DFT results

## nitrogen vacancy (V_N) in the vicinity of the Si3N4/GaN(1-100) interface, 2.5 Å deep in the a-Si3N4 layer measured from interface 2, bonded to 3 Si
HISS results
remark: one site in one model; a metastable level in HSE06; the same calculation in HSE06 missed its lab check
thermodynamic charge-state transition energy (+2/+1) from the valence band top of GaN: 1.06 eV

## O on N's site with added H near the interface of Al2O3 on GaN(0001), Ga-face GaN(0001)/Al2O3, interface no. 1, 4.1 Å on the GaN side
r²SCAN results
remark: one site in one model; a metastable level in HSE06; the passivant doesn't stay bonded at the defect; the same calculation in HSE06 missed its lab check
thermodynamic charge-state transition energy (+1/0) from the valence band top of GaN: 0.55 eV

## an N vacancy near the interface of SiO2 on the polar faces of GaN, 0.7 Å into the GaN from interface 2, the N face, (000-1), of GaN against SiO2, at a site bonded to 3 Ga + 1 Si
HISS results
remark: one site in one model; one charge is only metastable; the defect moves or rebonds away from this site; the same calculation in HSE06 missed its lab check
thermodynamic charge-state transition energy (+1/0) from the valence band top of GaN: 4.85 eV
thermodynamic charge-state transition energy (+1/-1) from the valence band top of GaN: 4.07 eV

## vacant Ga site near the interface of pseudomorphic Al0.25Ga0.75N on GaN(0001), 6.2 Å into GaN from interface 1, Ga-polarity (0001) face of GaN touching Al0.25Ga0.75N, 4 bonds to N
HSE results
remark: one site in one model; a metastable level; the defect moves or rebonds away from this site; this method missed its lab check
thermodynamic charge-state transition energy (+3/+2) from the valence band top of GaN: 0.89 eV
EC − Et (+3/+2, GaN): 2.32 eV
thermodynamic charge-state transition energy (+3/+2) from the valence band top of Al0.25Ga0.75N: 1.16 eV
EC − Et (+3/+2, Al0.25Ga0.75N): 2.56 eV

## interstitial O near the HfO2/GaN(0001) interface, 0.3 Å into the GaN from interface 1, the Ga face, (0001), of GaN against HfO2, bonded to 1 Ga + 1 N at charge 0, bonded to 1 Ga + 2 Hf at charge -2
HSE results
remark: one site in one model; a metastable level; the defect moves or rebonds away from this site; its depth differs with its charge; this method missed its lab check
thermodynamic charge-state transition energy (0/-1) from the valence band top of GaN: 1.87 eV
EC − Et (0/-1, GaN): 1.34 eV
E(0/-1) − EV, with EV of amorphous HfO2: 2.92 eV
(0/-1) charge transition level below the CBM of amorphous HfO2: 2.63 eV
thermodynamic charge-state transition energy (-1/-2) from the valence band top of GaN: 0.53 eV
EC − Et (-1/-2, GaN): 2.68 eV

## vacant Ga site near the interface of pseudomorphic Al0.5Ga0.5N on GaN(0001), 4.1 Å into Al0.5Ga0.5N from interface 1, Ga-face (0001) GaN against Al0.5Ga0.5N, site bonded to 4 N
HSE results
remark: one site in one model; a metastable level; the defect moves or rebonds away from this site; this method missed its lab check
thermodynamic charge-state transition energy (+3/+2) from the valence band top of GaN: 1.03 eV
EC − Et (+3/+2, GaN): 2.18 eV
thermodynamic charge-state transition energy (+3/+2) from the valence band top of Al0.5Ga0.5N: 1.30 eV
EC − Et (+3/+2, Al0.5Ga0.5N): 2.85 eV

## V_Ga near the Al2SiO5/(0001)-oriented GaN interface, 3.5 Å into GaN from interface 1, Ga-polarity (0001) face of GaN touching Al2SiO5, 4 bonds to N
r²SCAN results
remark: one site in one model; a metastable level in HSE06; the defect moves or rebonds away from this site; includes a wider rearrangement of the stack; not converged with the cell's size; the same calculation in HSE06 missed its lab check
thermodynamic charge-state transition energy (+2/+1) from the valence band top of GaN: 1.71 eV
thermodynamic charge-state transition energy (+2/-1) from the valence band top of GaN: 1.34 eV